inverse perovskite Ba3PbO [Pm-3m] was studied in PET-OMAD-S (machine-learned potential), where its isotropic aggregate V_P equals 3.261 km s⁻¹, its shear sound speed (polycrystalline) equals 1.907 km s⁻¹ and its θ_D^el equals 198.2 K.